Computed values

- amorphous In-Ga-Zn oxide (In:Ga:Zn = 4:2:3), Ga atom (bonded to 4 O; 3.46 Å from the defect) at an O vacancy (charge 0; the missing O was bonded to 1 In, 1 Ga and 1 Zn; nearest metals In at 1.4 Å, Zn at 1.9 Å, Zn at 2.7 Å, Ga at 3.1 Å and In at 3.4 Å): LAK on r2SCAN geometries (remark: such values missed their lab check; a learned potential made the glass) quadrupole coupling C_Q of ⁷¹Ga 15.5 MHz
- aqueous-phase [Cu(C₇H₅O₂)(H₂O)], linear, singlet, ligand bound by 1 carboxyl O; ligand, in any protonation state: benzoate: B3LYP-D4/C-PCM with 12 explicit outer waters mean bond length from Cu to the ligand's carboxyl O 1.878 Å, mean bond length from Cu to water 1.893 Å, number of hydrogen bonds donated to the outer waters 2, number of hydrogen bonds accepted from the outer waters 4
- TiN(100) (clean surface), reaction PhPO3H2 → C6H6O3P* + H* (by O-H scission, with the H going to the surface's N; PhPO3H2 = phenylphosphonic acid), simulation cell cross-section 1.16 nm²: optB88-vdW//r2SCAN+rVV10 (remark: not checked against measurements) reaction energy (from the separated reactants to the adsorbed products) -2.84 eV
- gaseous HfCl3Br, name: bromotrichlorohafnium: binary-encounter-Bethe (BEB) theory on Hartree-Fock orbitals with an ωB97M-V threshold (remark: not checked against measurements; Hartree-Fock's electronic state may differ from DFT's) peak total electron-impact ionization cross section 16.0 Å², electron energy at the peak of the ionization cross section 70 eV
- cyclo[CH(SiCl₃)CHCHCHCH] adsorbed on Si-terminated C54-TiSi₂(111): detailed balance with unit sticking on rev-vdW-DF2 (remark: this method missed its lab check on binding energies) log10 of the desorption rate constant in s⁻¹ (200 °C) 11.2, log10 of the desorption rate constant in s⁻¹ (300 °C) 12.5, log10 of the desorption rate constant in s⁻¹ (400 °C) 13.4
- B-substituted GaN in the layered hexagonal phase, kept flat, with B at 4.17% cation-site occupancy, epitaxially strained to the (0001) plane of the wurtzite phase at -3% biaxial strain, single Ga₄₆B₂N₄₈ SQS: HSE06 on r2SCAN+rVV10 geometries (remark: not checked against measurements) highest filled level relative to the wurtzite film's (aligned at the anions) -0.25 eV, lowest empty level relative to the wurtzite film's (aligned at the anions) -0.79 eV
- parallel bilayer PtSe₂ with AbC BcA stacking, atomic planes listed from the bottom, A/B/C for anions and a/b/c for cations: HSE06-D3(BJ) on r2SCAN+rVV10 geometries (remark: not checked against measurements; sensitive to the layer spacing, which this method didn't relax) energy relative to AbC AbC stacking 71.44 meV per unit cell
- acidic Ga–As hydrolysis (cluster: Ga(OH)₂(H₂O)-AsH₂, model for: GaAs, etchant: aq. H₃O⁺), 1 further explicit water, etchant at 1 mol/L, hydrolysis: ωB97M-V/C-PCM//B3LYP-D4 (remark: this method missed its lab check; the change with temperature is unreliable; the metal has fewer neighbors than in many solids, so may react far more easily than its film; the metal may hold too few waters; with so few waters the separated reactants lie too high, so the etchant seems too reactive; ωB97M-V's barriers on metals are below measured ones) log10 of the Eyring rate per bond in s⁻¹ (80 °C, 1 mol/L of etchant) 0.1, log10 of the Eyring rate per bond in s⁻¹ (160 °C, 1 mol/L of etchant) 2.6
- interstitial carbon just below the silicon-terminated (10-12) surface of TaSi₂, 1.0 carbon atoms per nm², in the most stable of the sites lying up to 2.15 Å under the surface: rev-vdW-DF2 (remark: this method missed its lab check on pure metals) absorption energy (C taken from gaseous CH4 minus 2 H2, negative if exothermic) 2.31 eV, energy relative to C on the surface 0.43 eV
- bond-cleaving attack of water, assisted by H₃PO₄, on the Si–N bond of the SiON cluster model Si(OSiH₃)₃-NHSiH₃ in the aqueous phase, 3 additional explicit water molecules, 1 M etchant, associative mechanism: B3LYP-D4/C-PCM (remark: this method missed its lab check; ωB97M-V's Si-N barriers are far below those from measured etch rates) Gibbs energy rise at 25 °C (between the two points that set ωB97M-V's barrier) 60.0 kJ/mol
- AlN(10-10) surface without adsorbates, reaction Be (adatom) + Al (top layer) → Be (top layer) + Al (adatom) (an adatom's exchange into the top layer), periodic surface cell, 1.23 nm²: transition-state theory on HSE06-D3(BJ)//r2SCAN+rVV10 (remark: not checked against measurements) log10 of the rate constant of crossing the barrier in s⁻¹ (1100 °C) 9.1, log10 of the rate constant of crossing the barrier in s⁻¹ (1350 °C) 9.7, log10 of the rate constant of crossing the barrier in s⁻¹ (1600 °C) 10.2
- step with initial state cyclo[C(CH₂CH₃)(O)CHCCHCHCH]* and final state CH₃CH₂C(O)CHCCHCHCH* on Ru (0001): rev-vdW-DF2 (remark: not checked against measurements) reaction energy (each species adsorbed separately) -0.66 eV
- Nb_Ti at the 180° (100) domain wall in tetragonal BaTiO₃, SrTiO₃-clamped a and b axes, net charge +1 on the defect, crystal coordinates (0.5, 0.5, 0.5) in the non-polar parent cell, defect density on the wall 1 per 65 Å², wall moving as a whole flat front: PBEsol on r2SCAN+rVV10 geometries (remark: not checked against measurements) barrier for the same area of wall without the defect 0.307 eV
- fluorine-doped silicate glass (SiOF) with 7 at% F (Si₃₆F₈O₆₈ supercell), reaction Si-F + H2O → Si-OH + HF of one molecule with one Si-F bond, at one 1.58 Å bond picked as typical, with the attacked Si bonded to F at 1.58, O at 1.60, O at 1.62 and O at 1.62 Å, and the leaving F to 1 Si, with the molecule beside it, before it reacts: r2SCAN+rVV10 (remark: the glass is a bond-switching model) Bader charge of the attacked Si 3.28 e, Bader charge of the leaving F -0.84 e, Bader charge of the molecule's O -1.22 e, Bader charge of the transferred H 0.61 e
- bare anatase TiO₂ (101) slab, reaction Ti* + Hacac(g) → Ti(acac)* + H* (on O) at a top Ti atom (originally bonded to 5 O), 1.55 nm^2 surface supercell: r2SCAN+rVV10 (remark: not checked against measurements) reaction energy of the ligand's uptake -1.53 eV
- [Cu(C₂H₃N)(H₂O)₅]²⁺ in aqueous solution, octahedral, doublet, ligand bound by 1 N; ligand, in any protonation state: acetonitrile: B3LYP-D4/C-PCM with no outer waters O-H bond length of the most positive H 0.973 Å, zero-point energy 442.7 kJ/mol, coordination number of Cu 6